We ran SevenNet-0 (machine-learned potential) on Ca3LaTa3O12 (space group R3m) (remark: without LO-TO splitting) and found that its highest-frequency Γ mode without LO–TO splitting is 897 1/cm. When hexagonal ordered W0.8Mo0.2N (space group #187) is calculated with r²SCAN, the unit-cell parameter a is 2.858 Å, the length of lattice vector c is 14.47 Å, the density ρ is 14.62 g/cm³, the mean NN distance is 2.180 Å, the shortest W–X distance (X in the first shell) is 2.150 Å and the longest center-to-vertex distance in the W coordination polyhedron is 2.203 Å.